Relaxed structures from a DFT study of interstitial O near the interface of amorphous HfO2 on amorphous InGaZnO4

They can include metastable forms and reference structures, such as a clean host or a free molecule. Learned potentials proposed many of the starting structures, and made any amorphous part.

A periodic cell (Ga20Hf40In20O161Zn20, charge +1, net moment 1 μB), relaxed in r2SCAN:
261
Lattice="11 0 0 0 11 0 0 0 26.3517" pbc="T T T"
O 7.819 0.887 0.058
O 5.958 8.358 0.114
In 1.728 9.331 0.223
O 5.128 0.058 0.459
O 4.314 5.69 0.454
O 3.38 8.203 0.747
Ga 0.991 4.302 0.791
In 9.447 2.104 0.857
Zn 5.243 1.98 1.029
O 10.608 5.614 1.038
O 0.225 8.028 1.103
Zn 6.978 7.447 1.573
O 7.588 9.676 1.554
O 7.139 5.343 1.747
In 4.847 9.535 1.824
In 9.698 9.6 1.828
O 0.759 10.333 1.838
In 1.929 1.038 1.955
O 2.014 5.411 1.983
Zn 7.256 0.526 2.065
O 0.959 2.916 2.122
Ga 8.996 5.464 2.227
O 8.827 7.383 2.192
O 3.718 2.109 2.262
O 6.703 2.395 2.319
Ga 0.64 6.723 2.401
In 3.615 6.671 2.535
O 9.266 0.804 2.608
O 9.282 3.626 2.626
O 5.409 7.741 2.822
O 3.205 10.387 2.864
Zn 2.941 3.72 2.961
Zn 6.186 4.139 2.994
O 1.877 7.811 3.211
O 5.854 10.835 3.405
O 4.505 4.834 3.516
Ga 1.563 9.614 3.588
O 10.467 5.929 3.665
Zn 4.231 0.87 3.764
Zn 8.165 2.443 3.834
In 0.118 3.876 3.853
O 10.339 9.31 3.895
O 1.23 0.619 4.107
In 9.196 7.592 4.497
In 10.198 0.388 4.599
O 7.709 6.018 4.555
O 2.003 4.053 4.66
In 5.88 7.243 4.814
Ga 6.873 10.399 4.845
O 3.728 6.855 4.893
O 6.771 3.305 5
O 7.387 8.69 4.981
O 8.178 0.727 5.211
O 10.202 2.638 5.214
O 3.744 1.718 5.412
O 2.061 9.443 5.448
In 3.685 4.827 5.585
Ga 7.288 4.826 5.896
In 2.022 0.625 6.108
Zn 5.431 2.174 6.069
Ga 3.019 8.024 6.097
O 5.995 0.098 6.326
O 5.665 5.636 6.326
O 9.953 7.527 6.472
O 10.961 10.752 6.497
O 4.79 8.473 6.686
Zn 0.418 8.804 6.78
Ga 10.649 3.062 6.96
Ga 7.751 1 7.086
O 0.093 4.773 7.444
O 8.358 4.903 7.395
O 1.869 7.422 7.378
Ga 4.891 10.148 7.465
O 1.01 1.927 7.622
O 3.317 4.512 7.599
Ga 9.786 6.111 7.584
O 6.479 2.278 7.687
O 3.155 10.719 7.707
O 9.203 2.177 7.773
Zn 5.554 6.974 7.756
Zn 1.763 5.613 8.1
O 8.464 10.604 8.053
In 10.405 0.395 8.447
O 7.208 7.282 8.689
O 0.608 9.537 8.825
In 7.818 3.479 8.928
O 5.755 10.421 9.04
Zn 2.039 2.276 9.175
Ga 4.216 4.534 9.291
O 4.529 6.44 9.286
O 10.275 6.69 9.327
In 7.574 9.204 9.258
Ga 2.386 10 9.258
Zn 5.515 1.403 9.436
O 3.949 2.676 9.553
O 6.115 4.479 10.032
O 3.659 8.9 9.977
O 2.403 5.409 10.122
Ga 10.905 8.348 10.074
O 2.169 0.467 10.293
O 7.194 1.962 10.267
O 10.105 0.937 10.411
Ga 3.159 7.152 10.55
O 9.035 3.977 10.588
In 6.352 6.604 10.563
O 9.284 9.054 10.603
Ga 9.646 5.702 10.772
O 1.365 2.758 10.959
O 1.402 7.925 11.078
O 6.498 8.791 11.091
Ga 4.925 9.86 11.078
O 5.087 0.683 11.306
In 8.322 0.655 11.363
Zn 0.659 0.632 11.564
In 3.41 1.838 11.579
Ga 1.713 4.417 11.648
O 8.203 6.446 11.613
Zn 6.769 3.347 11.697
O 0 5.223 11.917
O 4.558 6.76 11.894
O 3.52 3.925 12.127
In 9.86 3.249 12.46
In 8.588 8.457 12.553
O 0.29 9.975 12.573
O 4.207 9.429 12.742
O 7.934 2.183 12.885
Ga 4.481 5.229 12.883
Ga 1.059 8.351 12.965
O 8.125 10.522 13.048
O 10.793 1.583 13.205
O 6.211 4.541 13.16
O 2.678 1.033 13.345
O 2.004 6.711 13.448
O 10.394 7.501 13.373
Zn 5.493 8.226 13.4
O 1.202 3.944 13.583
Zn 7.78 5.81 13.719
O 7.196 7.621 13.803
O 9.378 4.618 14.009
Zn 10.268 10.747 13.951
Hf 0.216 5.733 14.13
Zn 3.316 10.333 14.152
Hf 1.455 2.15 14.459
Hf 7.455 1.005 14.634
O 4.251 5.516 14.71
O 1.865 8.884 14.736
O 5.679 2.289 15.064
Hf 2.985 7.135 15.247
O 4.689 8.232 15.239
Hf 5.684 4.258 15.374
O 9.004 10.926 15.422
O 0.706 0.357 15.529
O 8.457 2.401 15.726
O 7.329 5.269 15.74
O 6.109 10.892 15.711
O 1.638 5.656 15.823
O 2.897 2.642 15.854
O 0.124 2.847 15.919
O 10.192 6.031 15.931
O 3.428 10.736 16.07
Hf 9.183 4.301 16.243
Hf 4.541 1.317 16.532
Hf 10.045 1.216 16.592
O 7.514 8.268 16.727
Hf 5.771 9.102 16.684
Hf 1.318 9.756 16.679
O 2.406 7.857 17.123
O 10.823 8.3 17.06
O 5.378 4.265 17.312
Hf 0.608 6.441 17.425
Hf 1.757 3.363 17.48
O 10.846 4.311 17.7
O 5.078 7.429 17.831
O 10.456 10.623 17.82
Hf 9.01 8.87 17.943
O 8.269 4.627 18.02
O 5.88 1.483 18.069
Hf 6.644 6.088 18.058
O 9.314 2.014 18.308
O 3.481 2.275 18.272
O 2.255 10.251 18.336
O 5.087 9.911 18.522
O 7.947 10.467 18.543
O 1.038 1.906 18.569
O 2.085 5.168 18.555
O 8.058 7.277 18.986
Hf 3.504 8.502 18.977
Hf 5.27 3.235 19.169
O 10.567 6.146 19.239
Hf 9.729 3.823 19.355
Hf 9.61 0.458 19.636
Hf 2.545 0.854 19.638
O 5.748 5.353 19.62
Hf 6.266 0.172 19.719
O 1.621 7.784 19.665
O 9.917 8.894 19.905
O 6.906 2.765 20.235
O 4.611 1.287 20.388
Hf 1.298 5.757 20.364
O 0.468 0.165 20.587
Hf 9.231 6.943 20.628
O 4.206 7.602 20.635
O 2.961 9.933 20.606
O 4.084 3.82 20.72
O 0.418 4 20.704
O 8.717 4.954 20.706
O 9.688 2.208 20.762
O 8.043 0.167 20.919
Hf 0.77 9.134 21.01
O 2.26 1.956 21.37
O 5.944 9.847 21.416
Hf 4.523 5.697 21.479
O 0.057 7.014 21.712
Hf 0.367 2.203 21.881
Hf 7.565 3.7 21.9
O 7.896 7.745 21.896
O 2.45 5.934 21.982
O 6.314 5.274 22.193
Hf 4.111 9.223 22.241
Hf 4.134 2.307 22.272
Hf 7.865 9.752 22.377
O 10.035 9.536 22.522
O 2.012 8.666 22.574
O 4.016 0.202 22.833
O 6.165 2.48 22.94
O 4.062 4.262 23.131
O 4.946 7.37 23.137
O 8.792 2.723 23.267
O 8.454 5.285 23.299
Hf 1.419 6.949 23.45
O 0.63 0.767 23.453
Hf 6.995 6.744 23.486
O 0.433 3.349 23.555
O 8.491 0.051 23.978
O 7.095 8.796 24.047
O 3.299 2.126 24.289
Hf 10.395 10.37 24.349
Hf 9.694 4.233 24.428
O 6.086 0.232 24.546
Hf 7.358 1.829 24.525
O 10.914 6.029 24.526
O 3.815 9.262 24.563
O 2.832 6.297 24.735
Hf 4.104 0.235 24.874
O 0.59 8.59 24.876
Hf 1.198 2.02 25.03
O 5.747 5.758 25.028
Hf 3.986 4.243 25.072
O 8.184 7.016 25.258
Hf 4.423 7.426 25.351
O 8.269 3.316 25.702
O 5.536 3.053 25.78
Hf 7.234 9.933 25.795
O 10.73 0.796 25.874
O 8.63 5.75 25.851
Hf 10.133 7.247 25.946
O 9.313 9.293 25.918
O 10.798 3.312 26.046
O 2.298 3.633 26.02
O 2.352 0.41 26.113
Zn 6.832 4.579 26.326

A periodic cell (Ga20Hf40In20O161Zn20, charge +1, net moment 1 μB), relaxed in r2SCAN:
261
Lattice="11 0 0 0 11 0 0 0 26.3517" pbc="T T T"
O 7.894 1.076 0.05
Zn 6.792 4.698 0.033
O 8.268 6.854 0.046
O 5.955 8.494 0.128
In 1.737 9.364 0.256
O 5.14 0.137 0.477
O 4.366 5.727 0.461
Ga 0.902 4.359 0.71
O 3.389 8.216 0.718
In 9.569 2.151 0.914
O 10.477 5.64 0.945
Zn 5.216 2.045 1.03
O 0.193 8.026 1.136
O 7.652 9.776 1.506
Zn 6.981 7.515 1.593
O 7.115 5.365 1.819
In 4.833 9.583 1.809
O 0.728 10.345 1.841
In 1.888 1.064 1.941
O 1.952 5.425 1.928
In 9.695 9.57 1.9
O 0.789 2.892 1.992
Zn 7.267 0.598 2.052
O 3.655 2.162 2.232
Ga 8.971 5.543 2.231
O 6.626 2.409 2.369
Ga 0.626 6.738 2.424
In 3.607 6.697 2.5
O 8.76 7.475 2.453
O 9.233 3.669 2.617
O 9.261 0.853 2.656
O 5.395 7.783 2.819
O 3.178 10.427 2.836
Zn 2.929 3.785 2.907
Zn 6.185 4.163 3.057
O 1.885 7.835 3.188
O 5.845 10.851 3.388
O 4.478 4.872 3.498
O 10.47 5.92 3.649
Ga 1.545 9.639 3.602
Zn 4.223 0.915 3.729
Zn 8.155 2.459 3.845
In 0.085 3.862 3.808
O 10.387 9.334 3.952
O 1.219 0.66 4.106
In 10.19 0.413 4.627
O 1.977 4.065 4.59
O 7.688 6.03 4.629
In 9.169 7.619 4.571
In 5.865 7.247 4.811
Ga 6.842 10.42 4.845
O 3.71 6.866 4.888
O 6.754 3.316 5.014
O 7.35 8.715 5.032
O 8.16 0.731 5.23
O 10.18 2.659 5.211
O 3.731 1.752 5.388
O 2.076 9.472 5.443
In 3.645 4.834 5.569
Ga 7.252 4.827 5.94
In 2.024 0.648 6.106
Zn 5.413 2.181 6.077
Ga 3.01 8.038 6.093
O 5.961 0.118 6.324
O 5.617 5.626 6.337
O 9.939 7.544 6.518
O 10.967 10.763 6.513
O 4.773 8.478 6.692
Zn 0.415 8.82 6.801
Ga 10.628 3.078 6.96
Ga 7.732 1.001 7.096
O 0.07 4.789 7.442
O 8.335 4.903 7.428
O 1.855 7.434 7.37
Ga 4.877 10.152 7.467
O 0.998 1.949 7.612
O 3.278 4.505 7.585
Ga 9.756 6.116 7.614
O 6.463 2.282 7.694
O 3.143 10.732 7.713
O 9.191 2.181 7.777
Zn 5.535 6.978 7.754
Zn 1.742 5.626 8.099
O 8.452 10.609 8.066
In 10.395 0.405 8.453
O 7.192 7.274 8.689
O 0.596 9.538 8.841
In 7.797 3.473 8.944
O 5.747 10.417 9.038
Zn 2.014 2.284 9.177
Ga 4.193 4.532 9.275
O 4.504 6.439 9.277
In 7.557 9.197 9.256
Ga 2.378 10.002 9.261
Zn 5.49 1.393 9.441
O 10.256 6.689 9.35
O 3.928 2.674 9.552
O 6.09 4.474 10.028
O 3.642 8.901 9.995
O 2.39 5.397 10.115
Ga 10.891 8.351 10.09
O 2.145 0.471 10.29
O 7.168 1.953 10.274
O 10.09 0.939 10.419
O 9.02 3.972 10.598
In 6.328 6.593 10.562
Ga 3.147 7.142 10.552
O 9.263 9.052 10.608
Ga 9.629 5.697 10.793
O 1.335 2.755 10.959
O 1.391 7.906 11.081
O 6.482 8.773 11.091
Ga 4.912 9.84 11.102
O 5.057 0.666 11.309
In 8.302 0.639 11.356
Zn 0.645 0.607 11.569
In 3.386 1.832 11.578
Ga 1.7 4.411 11.644
O 8.177 6.436 11.627
Zn 6.749 3.328 11.706
O 10.996 5.216 11.917
O 4.541 6.746 11.891
O 3.491 3.913 12.141
In 9.858 3.219 12.444
In 8.567 8.441 12.553
O 0.274 9.942 12.562
O 4.213 9.405 12.775
O 7.919 2.158 12.883
Ga 4.46 5.22 12.886
Ga 1.049 8.32 12.966
O 8.067 10.497 13.027
O 10.765 1.546 13.204
O 6.186 4.523 13.151
O 2.637 1 13.327
O 2.005 6.681 13.446
O 10.38 7.478 13.363
Zn 5.5 8.231 13.464
O 1.169 3.907 13.592
Zn 7.759 5.789 13.714
O 7.202 7.617 13.847
Zn 10.256 10.704 13.946
O 9.375 4.591 13.986
Hf 0.213 5.715 14.124
Zn 3.273 10.308 14.15
Hf 1.423 2.111 14.457
Hf 7.417 0.959 14.614
O 4.249 5.5 14.717
O 1.841 8.844 14.74
O 5.65 2.243 15.05
Hf 2.982 7.117 15.262
O 4.699 8.203 15.307
Hf 5.671 4.222 15.378
O 8.961 10.867 15.39
O 0.666 0.304 15.518
O 8.427 2.348 15.709
O 7.334 5.206 15.692
O 6.086 10.821 15.717
O 2.874 2.604 15.838
O 1.639 5.64 15.828
O 0.089 2.784 15.929
O 10.188 6.007 15.911
O 3.352 10.716 16.058
Hf 9.184 4.255 16.189
Hf 4.519 1.253 16.506
Hf 9.998 1.145 16.563
Hf 1.301 9.722 16.701
Hf 5.827 9.03 16.751
O 7.504 8.036 16.915
O 2.393 7.838 17.134
O 10.797 8.251 17.124
O 5.37 4.255 17.314
Hf 0.592 6.401 17.433
Hf 1.758 3.341 17.466
O 10.878 4.328 17.648
O 10.467 10.592 17.827
O 5.075 7.392 17.891
O 5.852 1.453 18.028
O 8.3 4.6 17.962
Hf 6.742 6.098 18.1
Hf 9.031 8.742 18.122
O 9.321 1.98 18.287
O 3.466 2.256 18.25
O 2.245 10.243 18.346
O 5.097 9.903 18.517
O 1.022 1.964 18.649
O 2.103 5.131 18.55
O 7.953 10.39 18.558
Hf 3.535 8.483 18.988
Hf 5.22 3.2 19.117
O 8.104 7.166 19.176
Hf 9.812 3.782 19.294
O 10.577 6.109 19.315
Hf 9.65 0.428 19.623
Hf 6.298 0.224 19.726
Hf 2.546 0.831 19.654
O 5.823 5.282 19.664
O 1.657 7.756 19.686
O 9.961 8.863 19.979
O 6.836 2.504 20.165
O 4.556 1.252 20.364
Hf 1.366 5.745 20.361
O 8.628 4.788 20.547
O 0.486 0.151 20.603
O 4.261 7.588 20.645
O 2.983 9.916 20.612
O 9.675 2.201 20.746
O 4.127 3.808 20.731
O 0.418 4.013 20.722
O 8.095 0.157 20.916
Hf 9.251 6.71 20.883
Hf 0.783 9.103 21.023
O 2.265 1.97 21.371
O 5.968 9.912 21.446
Hf 4.641 5.685 21.496
Hf 7.542 3.526 21.725
O 0.149 6.999 21.757
O 7.859 7.821 21.84
Hf 0.373 2.214 21.852
O 2.542 5.915 21.972
Hf 4.156 9.233 22.233
Hf 4.13 2.299 22.27
O 6.456 5.183 22.259
Hf 7.89 9.786 22.391
O 2.069 8.664 22.589
O 10.049 9.531 22.567
O 4.02 0.224 22.839
O 6.166 2.426 22.886
O 8.891 5.622 22.874
O 4.142 4.271 23.137
O 5.064 7.363 23.099
O 8.752 2.843 23.217
O 0.637 0.815 23.443
Hf 7.115 6.745 23.449
Hf 1.532 6.936 23.436
O 0.425 3.387 23.503
O 8.509 0.126 23.985
O 7.215 8.752 24.115
O 3.307 2.157 24.295
Hf 9.718 4.378 24.285
Hf 10.41 10.423 24.352
O 3.919 9.278 24.513
O 6.123 0.309 24.58
Hf 7.349 1.974 24.555
O 0.089 6.019 24.588
O 2.955 6.3 24.72
Hf 4.127 0.26 24.877
O 0.655 8.657 24.889
Hf 1.198 2.066 25.003
O 5.842 5.847 25.028
O 8.523 6.371 25.014
Hf 3.983 4.292 25.068
Hf 4.526 7.474 25.335
O 8.207 3.669 25.528
O 5.55 3.107 25.772
Hf 7.291 10.011 25.779
O 10.788 0.835 25.898
O 10.733 3.365 25.926
Hf 10.218 7.338 25.87
O 9.341 9.321 25.853
O 2.262 3.699 25.983
O 2.376 0.418 26.103

A periodic cell (Ga20Hf40In20O161Zn20, charge -1, net moment 1 μB), relaxed in r2SCAN:
261
Lattice="11 0 0 0 11 0 0 0 26.3517" pbc="T T T"
O 7.867 0.94 0.079
O 8.148 7.559 0.116
O 5.822 8.656 0.076
In 1.637 9.318 0.216
O 4.349 5.762 0.445
O 4.9 0.28 0.544
Ga 0.876 4.367 0.722
O 3.333 8.264 0.672
In 9.513 2.19 0.861
O 10.356 5.648 0.942
Zn 5.154 2.136 1.02
O 0.135 7.981 1.115
O 7.629 9.708 1.553
O 7.179 5.431 1.718
Zn 6.985 7.568 1.674
In 4.763 9.617 1.765
O 0.71 10.328 1.849
In 1.878 1.053 1.896
In 9.689 9.548 1.923
Zn 7.215 0.583 1.995
O 0.712 2.846 1.967
O 1.829 5.378 2.001
In 3.596 6.652 2.213
O 3.602 2.208 2.26
Ga 8.972 5.562 2.315
O 6.582 2.432 2.36
Ga 0.588 6.765 2.466
O 8.784 7.488 2.592
O 9.199 0.883 2.654
O 9.202 3.686 2.662
O 5.339 7.79 2.771
Zn 2.921 3.83 2.937
Zn 6.159 4.233 2.874
O 3.158 10.452 2.87
O 1.916 7.835 3.142
O 5.836 10.869 3.374
O 4.501 4.924 3.485
Ga 1.548 9.628 3.597
Zn 4.213 0.946 3.712
O 10.482 5.907 3.709
Zn 8.091 2.45 3.791
In 0.085 3.839 3.788
O 10.386 9.345 3.99
O 1.204 0.663 4.106
In 10.174 0.435 4.602
O 1.971 4.022 4.629
O 7.65 5.995 4.599
In 9.127 7.637 4.639
In 5.787 7.176 4.733
Ga 6.809 10.393 4.833
O 3.668 6.849 4.958
O 6.768 3.252 5.055
O 7.254 8.669 5.059
O 8.151 0.676 5.24
O 10.202 2.651 5.224
O 3.727 1.74 5.402
O 2.043 9.457 5.462
In 3.632 4.83 5.573
Ga 7.235 4.795 5.915
In 2.004 0.655 6.091
Zn 5.417 2.168 6.066
Ga 2.988 8.035 6.136
O 5.949 0.106 6.327
O 5.607 5.591 6.346
O 10.948 10.785 6.519
O 9.907 7.569 6.564
O 4.732 8.486 6.747
Zn 0.398 8.848 6.789
Ga 10.628 3.086 6.957
Ga 7.723 0.994 7.08
O 8.316 4.909 7.417
O 1.818 7.459 7.422
O 0.051 4.796 7.47
Ga 4.857 10.164 7.475
O 0.991 1.958 7.627
O 3.251 4.503 7.6
Ga 9.732 6.118 7.631
O 6.448 2.257 7.716
Zn 5.55 6.979 7.723
O 3.126 10.759 7.72
O 9.179 2.191 7.771
Zn 1.727 5.638 8.104
O 8.441 10.627 8.095
In 10.387 0.429 8.454
O 7.199 7.273 8.683
In 7.79 3.474 8.931
O 0.581 9.568 8.857
O 5.732 10.42 9.051
Zn 2.025 2.301 9.17
Ga 4.192 4.545 9.264
O 4.506 6.453 9.261
In 7.546 9.198 9.252
Ga 2.366 10.016 9.26
Zn 5.495 1.401 9.437
O 10.245 6.703 9.361
O 3.932 2.686 9.561
O 6.089 4.482 10.011
O 3.629 8.915 10.001
O 2.397 5.407 10.121
Ga 10.884 8.365 10.091
O 2.153 0.482 10.299
O 7.17 1.966 10.284
O 10.086 0.961 10.426
Ga 3.148 7.151 10.54
O 9.02 3.98 10.587
In 6.323 6.596 10.551
O 9.254 9.065 10.612
Ga 9.628 5.702 10.797
O 1.334 2.771 10.953
O 1.387 7.911 11.074
O 6.473 8.768 11.081
Ga 4.914 9.85 11.094
O 5.062 0.676 11.312
In 8.3 0.637 11.355
Zn 0.649 0.62 11.564
In 3.391 1.843 11.578
Ga 1.707 4.422 11.646
O 8.173 6.442 11.624
Zn 6.753 3.327 11.705
O 0.003 5.224 11.909
O 4.538 6.751 11.88
O 3.492 3.918 12.149
In 9.872 3.215 12.425
O 0.27 9.944 12.542
In 8.569 8.45 12.558
O 4.223 9.419 12.774
O 7.937 2.16 12.88
Ga 4.463 5.231 12.884
Ga 1.057 8.325 12.959
O 8.014 10.493 13.013
O 6.181 4.521 13.128
O 10.788 1.553 13.197
O 2.646 1.01 13.325
O 2.012 6.688 13.435
O 10.385 7.488 13.356
Zn 5.51 8.254 13.475
O 1.178 3.916 13.589
Zn 7.754 5.78 13.695
O 7.205 7.615 13.84
O 9.391 4.593 13.96
Zn 10.31 10.712 13.959
Hf 0.221 5.722 14.12
Zn 3.288 10.32 14.156
Hf 1.442 2.126 14.467
Hf 7.421 0.952 14.607
O 4.261 5.517 14.713
O 1.85 8.857 14.722
O 5.656 2.245 15.048
Hf 2.988 7.135 15.259
O 4.705 8.22 15.311
Hf 5.665 4.222 15.391
O 8.98 10.865 15.358
O 0.684 0.311 15.498
O 7.343 5.181 15.636
O 8.433 2.339 15.701
O 6.099 10.821 15.716
O 2.891 2.626 15.842
O 1.647 5.654 15.815
O 0.091 2.784 15.918
O 10.195 6.008 15.897
O 3.358 10.739 16.054
Hf 9.193 4.253 16.165
Hf 4.538 1.262 16.523
Hf 10.004 1.145 16.553
Hf 1.308 9.732 16.712
Hf 5.846 9.028 16.768
O 7.515 8.024 16.898
O 2.402 7.851 17.123
O 10.806 8.25 17.105
O 5.39 4.245 17.323
Hf 0.599 6.405 17.436
Hf 1.776 3.351 17.482
O 10.888 4.328 17.637
O 10.503 10.597 17.784
O 8.3 4.587 17.91
O 5.091 7.388 17.889
O 5.868 1.454 18.033
Hf 6.742 6.084 18.136
Hf 9.036 8.732 18.112
O 9.325 1.94 18.286
O 3.482 2.266 18.259
O 2.256 10.258 18.341
O 2.113 5.142 18.547
O 5.107 9.901 18.514
O 7.953 10.378 18.514
O 1.03 1.987 18.66
Hf 3.548 8.483 19.008
Hf 5.237 3.192 19.165
O 8.121 7.164 19.174
Hf 9.824 3.721 19.27
O 10.578 6.137 19.286
Hf 9.691 0.371 19.632
Hf 6.321 0.226 19.744
Hf 2.578 0.829 19.679
O 5.819 5.281 19.674
O 1.654 7.764 19.664
O 9.978 9.018 19.925
O 6.848 2.475 20.191
O 4.574 1.245 20.362
O 8.571 4.71 20.433
Hf 1.374 5.769 20.371
O 0.546 0.166 20.593
O 4.25 7.561 20.64
O 3.019 9.915 20.598
O 0.4 4.035 20.691
O 9.7 2.168 20.757
O 4.175 3.798 20.794
O 8.12 0.13 20.892
Hf 9.25 6.585 20.879
Hf 0.784 9.114 21.025
O 2.3 1.995 21.366
O 6.007 9.88 21.436
Hf 4.639 5.689 21.581
O 0.135 7.006 21.722
Hf 0.41 2.227 21.846
Hf 7.581 3.504 21.77
O 7.935 7.76 21.819
O 2.531 5.908 21.979
Hf 4.152 2.302 22.344
O 6.479 5.139 22.262
Hf 4.171 9.219 22.258
Hf 7.936 9.719 22.352
O 10.1 9.551 22.522
O 2.07 8.66 22.556
O 8.941 5.467 22.717
O 4.074 0.212 22.836
O 6.18 2.364 22.902
O 5.115 7.372 23.076
O 4.154 4.274 23.222
O 8.717 2.818 23.299
O 0.671 0.826 23.412
O 0.441 3.394 23.48
Hf 7.224 6.641 23.491
Hf 1.494 6.957 23.471
O 8.515 0.083 23.951
O 7.38 8.659 24.087
O 3.297 2.09 24.311
Hf 9.699 4.362 24.342
Hf 10.435 10.461 24.324
O 3.873 9.242 24.461
Hf 7.314 1.878 24.609
O 0.056 6.007 24.577
O 6.128 0.175 24.67
O 2.943 6.342 24.681
O 0.605 8.597 24.827
Hf 4.109 0.199 24.908
O 5.905 5.869 24.926
Hf 1.222 2.101 24.983
O 8.536 6.05 25.024
Hf 4.022 4.375 25.194
Hf 4.559 7.44 25.331
O 5.585 3.114 25.745
O 8.275 3.46 25.691
O 10.742 0.932 25.831
Hf 7.409 9.852 25.78
O 10.784 3.42 25.903
Hf 10.067 7.304 25.854
O 9.51 9.479 25.93
O 2.294 3.69 26.034
O 2.279 0.359 26.058
Zn 6.928 4.811 26.246
